Calculated properties

Ta2AlC (P63/mmc, hexagonal), Ag_i center | r²SCAN | Ag magnetic moment: 0 μ_B | defect relaxation volume: 14.9 Å^3 | minimum Ag-Al distance: 2.30 Å | minimum Ag-Ta distance: 2.85 Å